DFT results

Rb2HgPuCl6 (rubidium mercury plutonium chloride) (P-1) by r2SCAN+rVV10 => on-site magnetic moment m_Hg -0.03 μ_B, on-site magnetic moment m_Pu 3.89 μ_B
CuNi4S8 (copper nickel sulfide) (F-43m) by DFT-r2SCAN => on-site magnetic moment m_Ni 0.14 μ_B
NbMn4Ni15 (P4/mmm) by DFT-r2SCAN => on-site magnetic moment m_Nb -0.07 μ_B
Co3TeO8 (R-3m) by r2SCAN+U => on-site magnetic moment m_Co 0.17 μ_B
Sr2CuPtO6 (P21/c) by DFT-r2SCAN => on-site magnetic moment m_Cu 0.84 μ_B, on-site magnetic moment m_Pt 0.46 μ_B
YScTa2Ge2 (yttrium scandium tantalum germanide) (P4mm) by DFT-r2SCAN => on-site magnetic moment m_Y 0.18 μ_B, on-site magnetic moment m_Sc 0.34 μ_B, on-site magnetic moment m_Ta 0.06 μ_B
Ni6PtCu5 (Immm) by DFT-r2SCAN => on-site magnetic moment m_Pt 0.25 μ_B
Sr2RuTaO6 (strontium ruthenium tantalum oxide) (C2/m) by DFT-r2SCAN => on-site magnetic moment m_Ru 0.61 μ_B